Simulation summary

We ran DFT-HSE06 on Cs2AuF [No. 166] and found that its V/N is 37.4 Å3/atom.
When AgAlS2 [R-3m] is calculated with SOGGA, the total-energy difference E − E_I-42d is 0.74 meV/atom.
We ran ωB97X on LiScSn2O6 [No. 146] and found that its calculated E_g (direct) is 9.347 eV.
When ZnSbSe [No. 31] is calculated with DFT-r2SCAN, the density ρ is 6.257 g/cm³, the ⟨d_NN⟩ is 2.556 Å, the a-axis lattice constant is 3.674 Å, the unit-cell parameter b is 5.561 Å, the lattice constant c is 6.913 Å and the mean distance between the zinc site and the 6 closest atoms is 2.740 Å.
When ordered MgSe0.5Te0.5 [No. 160] is calculated with DFT-PBEsol (remark: without LO-TO splitting), the ω_max(Γ) is 296 1/cm.
We ran HISS on Zr2Pt2GaAs [No. 122] (with the lattice vectors of Zr2Pt2GaSb) and found that its calculated electronic band gap is 1.42 eV.
When Sr4SbAs3H4 [No. 8] is calculated with SevenNet-0+D3(BJ) (machine-learned potential) (remark: doubtful: it relaxed to a cell whose proportions differ from the given one's by over 8%), the heat of formation is -0.79 eV atom⁻¹.
When CSi3 [No. 59] is calculated with RPA@r2SCAN, the heat of formation is 0.13 eV atom⁻¹.
We ran DFT-r2SCAN on Fr2CsH3 [No. 139] and found that its V/N is 33.8 Å3/atom.
When BaLa2O4 [No. 227] is calculated with DFT-r2SCAN, the heat of formation is -3.41 eV atom⁻¹.
When SrLaZn2Sb2 [P-3m1] (on the lattice of SrLaCu2Sb2) is calculated with DFT-PBEsol, the electrical resistivity at 300 K is 60.1 uOhm cm.
When HfSSe [P21/m] is calculated with evGW@r2SCAN, the calculated electronic band gap is 2.00 eV.